{"formula": "Ag-Hg compound Ag₂Hg", "sg": "P-6m2, #187", "xc": "r2SCAN", "density of states within about 0.2 eV of the Fermi level [states/eV per atom]": 0.302}